First-principles data

| formula | case | method | remark | solute binding energy at the most stable site relative to a substitutional site in bulk Ir, negative if bound [eV] |
|---|---|---|---|---|
| Co in the symmetric tilt Σ3(112)/[11̄0] GB of fcc Ir | area per solute atom of 0.72 nm² | PBEsol | the same calculation in r2SCAN missed its lab check | -0.11 |